Calculated properties

Formula, Symmetry, System, Method, Result
ZrTi2Co, Cmcm, "(021) surface, slab: large", "BEEF-vdW, on RPBE's structures", adsorption energy of C by BEEF-vdW -0.04 eV; adsorption energy of O by BEEF-vdW -3.18 eV; adsorption energy of C less that of O by BEEF-vdW 3.145 eV
Hf₂NiSi₂, C2/m, "(010)-oriented surface, slab: large", "BEEF-vdW, on RPBE's structures", adsorption energy of C by BEEF-vdW 0.73 eV; adsorption energy of O by BEEF-vdW -3.57 eV; adsorption energy of C less that of O by BEEF-vdW 4.30 eV
BaPdGe2, Cmcm, "(110) surface, slab: large", "BEEF-vdW, on RPBE's structures", adsorption energy of C by BEEF-vdW 2.99 eV; adsorption energy of CH3 by BEEF-vdW 0.51 eV; adsorption energy of C less that of CH3 by BEEF-vdW 2.49 eV